## InS (Cmce)
r2SCAN+rVV10 results
net magnetization: 0.00 μB/atom

## Mg4ThS6 (Cmcm)
r2SCAN meta-GGA results
net magnetization: 0.00 μB/atom

## GaTeCl (Pbca)
HSE06+D3 results
net magnetization: 0.00 μB/atom

## LiCrN2 (I-42d)
SCAN results
net magnetization: 0.25 μB/atom

## ZnInAlAs2Se (Cm)
HSE06 hybrid DFT results
net magnetization: 0.00 μB/atom

## Bi3Mg2Sb3O14 (P1)
r2SCAN meta-GGA results
net magnetization: 0.00 μB/atom

## FeAlF5 (Immm)
r2SCAN+U results
net magnetization: 0.00 μB/atom

## HfBeAs2 (P3m1)
r2SCAN+rVV10 results
net magnetization: 0.00 μB/atom